Calculated properties

## vitreous GeSe, reaction Ge-Ge + NH3 → Ge-NH2 + H-Ge of one molecule with one Ge-Ge bond, post-reaction, one 2.47 Å Ge–Ge bond taken as typical, attacked Ge bonded to 2 Se and 2 Ge, leaving Ge to 2 Se and 2 Ge angled at 91°, 102°, 151° from the bond
r2SCAN+rVV10 results
remark: a learned potential made the glass
net charge on the attacked Ge by Bader partitioning: 0.97 e
q_Bader(leaving Ge): 0.84 e
QTAIM charge of the molecule's N atom: -1.36 e
Bader charge on the transferred H atom: -0.23 e